First-principles data

| formula | space group | functional | result |
|---|---|---|---|
| HgMgSe2 | I-42d | GW (G₀W₀@HSE06) | calculated VBM–CBM gap 2.22 eV |
| CoO2 | C2/m | r²SCAN+U | formation energy per atom -0.86 eV/atom |
| FeCu5O8 | F-43m | HSEsol | volume 9.7 Å3/atom |
| Fe3Mn | P4/mmm | DFT (r2SCAN) | volume 12.1 Å3/atom |